1. conversion of Mo(NH₂)Br₃* and H* to Mo(NH₂)Br₂* and HBr* on the mixed Mo–N termination of β-Mo₂N(001): harmonic transition-state theory on optB88-vdW//rev-vdW-DF2 (remark: the same calculation in rev-vdW-DF2 missed its lab check on barriers; the path's real top is probably higher; only an estimate, as no saddle converged) log₁₀(k1/s⁻¹), forward step, per site with θ = 1 for each adsorbed reactant, T = 200 °C -14.7, log₁₀(k1/s⁻¹), forward step, per site with θ = 1 for each adsorbed reactant, T = 300 °C -10.0, log₁₀(k1/s⁻¹), forward step, per site with θ = 1 for each adsorbed reactant, T = 400 °C -6.8, base-10 logarithm of the per-site reverse rate constant in s⁻¹ at 300 °C and unit coverages 8.0
2. surface reaction SiI₂CH₃* → CH₃* + SiI₂* on C54 TiSi₂(131) (Si/Ti termination, a < b < c setting): harmonic transition-state theory on optB88-vdW//rev-vdW-DF2 (remark: the same calculation in rev-vdW-DF2 missed its lab check on barriers; only an estimate, as no saddle converged) base-10 logarithm of the forward reaction rate constant in s⁻¹ at 200 °C -1.3, base-10 logarithm of the forward reaction rate constant in s⁻¹ at 300 °C 1.3, base-10 logarithm of the forward reaction rate constant in s⁻¹ at 400 °C 3.1, base-10 logarithm of the per-site reverse rate constant in s⁻¹ at 300 °C and unit coverages 7.9
3. surface step NH₃* + I* ⟶ NH₂* + HI* on NiAl(100) terminated by Al: harmonic transition-state theory on optB88-vdW//rev-vdW-DF2 (remark: the same calculation in rev-vdW-DF2 missed its lab check on barriers; no saddle, and the path may rise further) log₁₀(k1/s⁻¹), forward step, per site with θ = 1 for each adsorbed reactant, T = 200 °C -5.4, log₁₀(k1/s⁻¹), forward step, per site with θ = 1 for each adsorbed reactant, T = 300 °C -2.0, log₁₀(k1/s⁻¹), forward step, per site with θ = 1 for each adsorbed reactant, T = 400 °C 0.4, base-10 logarithm of the per-site reverse rate constant in s⁻¹ at 300 °C and unit coverages 8.9
4. splitting of surface-bound CH₃CH₂OH into surface-bound CH₃CH₂O and H on the iridium (111) surface already carrying 1.9 ethylcyclopentadienyl ligands per square nanometer, in-plane cell area 1.61 nm²: harmonic transition-state theory on rev-vdW-DF2 (remark: this method missed its lab check on clean surfaces' barriers) base-10 logarithm of the forward reaction rate constant in s⁻¹ at 200 °C 5.7, base-10 logarithm of the forward reaction rate constant in s⁻¹ at 300 °C 6.7, base-10 logarithm of the forward reaction rate constant in s⁻¹ at 400 °C 7.4, base-10 logarithm of the per-site reverse rate constant in s⁻¹ at 300 °C and unit coverages 8.8
5. dissociation of adsorbed SiF₃N(CH₃)₂ to adsorbed N(CH₃)₂ and SiF₃ on Si-terminated HfSi(210) (lattice constants b < c < a): harmonic transition-state theory on r2SCAN+rVV10//rev-vdW-DF2 (remark: the same calculation in rev-vdW-DF2 missed its lab check on barriers; DFT didn't follow the whole path) base-10 logarithm of the forward reaction rate constant in s⁻¹ at 200 °C 7.2, base-10 logarithm of the forward reaction rate constant in s⁻¹ at 300 °C 8.2, base-10 logarithm of the forward reaction rate constant in s⁻¹ at 400 °C 8.8, base-10 logarithm of the per-site reverse rate constant in s⁻¹ at 300 °C and unit coverages 5.8, log10 γ at 300 °C, γ = reaction probability per gas-surface collision -0.9
6. reaction Mo(PF₃)₄* → Mo(PF₃)₃* + PF₃* on Mo/Si-terminated tetragonal MoSi₂(110): harmonic transition-state theory on rev-vdW-DF2 (remark: this method missed its lab check on barriers; an earlier saddle may be higher; no saddle was found on the path) base-10 logarithm of the forward reaction rate constant in s⁻¹ at 200 °C 10.5, base-10 logarithm of the forward reaction rate constant in s⁻¹ at 300 °C 11.2, base-10 logarithm of the forward reaction rate constant in s⁻¹ at 400 °C 11.6
7. (CH₃)₂NNH₂(ads) → N(CH₃)₂(ads) + NH₂(ads) on Cl-covered Mo(110), initial Cl coverage 8.0 atoms nm⁻², in-plane cell area 1.12 nm²: harmonic transition-state theory on rev-vdW-DF2 (remark: this method missed its lab check on clean surfaces' barriers; the layer rearranges into a higher form than its reference, and a lower one may exist; the barrier may be too high, as the path starts above the reactants' lowest state; may be too fast, as any rise to the separated fragments isn't counted) base-10 logarithm of the forward reaction rate constant in s⁻¹ at 200 °C 4.0, base-10 logarithm of the forward reaction rate constant in s⁻¹ at 300 °C 5.5, base-10 logarithm of the forward reaction rate constant in s⁻¹ at 400 °C 6.5
8. the reaction MoCl5* → MoCl4* + Cl* on Si-terminated Mo3Si(110) precovered with 5.9 CH3 per nm², 1.35 nm² cell: harmonic transition-state theory on r2SCAN+rVV10//rev-vdW-DF2 (remark: the same calculation in rev-vdW-DF2 missed its lab check on clean surfaces' barriers; the layer rearranges into a higher form than its reference, and a lower one may exist; may be too fast, as any rise to the separated fragments isn't counted) base-10 logarithm of the forward reaction rate constant in s⁻¹ at 200 °C 8.0, base-10 logarithm of the forward reaction rate constant in s⁻¹ at 300 °C 8.9, base-10 logarithm of the forward reaction rate constant in s⁻¹ at 400 °C 9.5, log10 of the reactive sticking probability at 300 °C, assuming no blocking by the layer 0.0
9. the reaction N2H4* → NH2NH* + H* on Ru(0001) precovered with 1.3 dmbd per nm², 1.59 nm² cell, dmbd: 2,3-dimethylbutadiene: harmonic transition-state theory on optB88-vdW//rev-vdW-DF2 (remark: the same calculation in rev-vdW-DF2 missed its lab check on clean surfaces' barriers) base-10 logarithm of the forward reaction rate constant in s⁻¹ at 200 °C 5.3, base-10 logarithm of the forward reaction rate constant in s⁻¹ at 300 °C 6.8, base-10 logarithm of the forward reaction rate constant in s⁻¹ at 400 °C 7.8, base-10 logarithm of the per-site reverse rate constant in s⁻¹ at 300 °C and unit coverages 1.4
10. the reaction OCHCHCO* → OCCHCO* + H* on Rh(100): harmonic transition-state theory on r2SCAN+rVV10//rev-vdW-DF2 (remark: the same calculation in rev-vdW-DF2 missed its lab check on barriers) base-10 logarithm of the forward reaction rate constant in s⁻¹ at 200 °C 6.3, base-10 logarithm of the forward reaction rate constant in s⁻¹ at 300 °C 7.6, base-10 logarithm of the forward reaction rate constant in s⁻¹ at 400 °C 8.5, base-10 logarithm of the per-site reverse rate constant in s⁻¹ at 300 °C and unit coverages 7.4, log10 γ at 300 °C, γ = reaction probability per gas-surface collision 0.0
11. the reaction Si2Cl6* → SiCl2SiCl3* + Cl* on Si-terminated CoSi2(111) precovered with 2.7 (EtCp) per nm², 1.49 nm² cell: harmonic transition-state theory on RPBE//rev-vdW-DF2 (remark: the barrier may be too high, as the path starts above the reactants' lowest state; the layer rearranges into a higher form than its reference, and a lower one may exist; the barrier may be too low, as DFT didn't follow the whole path; may be too fast, as any rise to the separated fragments isn't counted; the reactant is unbound in this method, so this means little) base-10 logarithm of the forward reaction rate constant in s⁻¹ at 200 °C -15.2, base-10 logarithm of the forward reaction rate constant in s⁻¹ at 300 °C -10.2, base-10 logarithm of the forward reaction rate constant in s⁻¹ at 400 °C -6.7
12. reaction Ti(Cp)* + H* → Ti* + CpH* on Si/Ti-terminated Ti5Si3(0001): harmonic transition-state theory on r2SCAN+rVV10//rev-vdW-DF2 (remark: the same calculation in rev-vdW-DF2 missed its lab check on barriers; run without spin, with rev-vdW-DF2's change with spin added; the program warned about an electronic state; the path's real top is probably higher; only an estimate, as no saddle converged) log₁₀(k1/s⁻¹), forward step, per site with θ = 1 for each adsorbed reactant, T = 200 °C -22.7, log₁₀(k1/s⁻¹), forward step, per site with θ = 1 for each adsorbed reactant, T = 300 °C -16.6, log₁₀(k1/s⁻¹), forward step, per site with θ = 1 for each adsorbed reactant, T = 400 °C -12.4, base-10 logarithm of the per-site reverse rate constant in s⁻¹ at 300 °C and unit coverages 2.8